First-principles data

At the DFT (r2SCAN) level, YAuAgIn (Imm2) shows an incompressibility of 94 GPa.